A nanosheet of ordered W₀.₅Mo₀.₅S₂ was studied in HSE06@PBE, where its computed energy band gap equals 2.28 eV.
Within PBEsol, bcc W (remark: doubtful) is found to have a near-Fermi-level density of states (DOS, window half-width ≈ 0.2 eV) of 0.468 states/eV per atom.